r2SCAN gives TaC (space group P6_3/mmc) a D_calc of 14.44 g/cm³, a cohesive energy of 8.46 eV per atom and an electronic density of states at the Fermi level N(E_F) of 0.243 per eV per atom. When TaC (B1, Fm-3m) is measured, the cohesive energy is 1635 kJ/mol. When TaC (cubic, Fm-3m) is measured, the density is 14.5 g/cm³ (293 K).

r2SCAN+U gives Na3SrFe2P3O12 (space group R-3c) a D_calc of 3.53 g/cm³ and an energy above the convex hull of competing phases of 53 meV atom⁻¹.

r2SCAN gives SrGe3Si4 (space group R-3m) a D_calc of 3.89 g/cm³, an energy above the convex hull of competing phases of 37 meV atom⁻¹, a cohesive energy of 4.19 eV per atom and an electronic density of states at the Fermi level N(E_F) of 0.02 per eV per atom.

r2SCAN gives AlFe5S8 (space group P3m1) a D_calc of 3.37 g/cm³, an energy above the convex hull of competing phases of 53 meV atom⁻¹, a cohesive energy of 4.24 eV per atom and an electronic density of states at the Fermi level N(E_F) of 0.58 per eV per atom.

r2SCAN gives CuGe (space group P63/mmc) a D_calc of 7.41 g/cm³, a cohesive energy of 3.77 eV per atom and an electronic density of states at the Fermi level N(E_F) of 0.325 per eV per atom.

PBEsol gives Ti4SiP3 (space group P-6m2) a D_calc of 4.25 g/cm³, an energy above the convex hull of competing phases of 85 meV atom⁻¹ and an electronic density of states at the Fermi level N(E_F) of 0.76 per eV per atom.

r2SCAN gives Fe25Hf11Ge12 (space group P4/mmm) a D_calc of 11.25 g/cm³, an energy above the convex hull of competing phases of 281 meV atom⁻¹, a cohesive energy of 4.97 eV per atom and an electronic density of states at the Fermi level N(E_F) of 0.16 per eV per atom.

PBEsol gives BiLuCl6 (space group R3) a D_calc of 3.80 g/cm³ and an energy above the convex hull of competing phases of 0 meV atom⁻¹.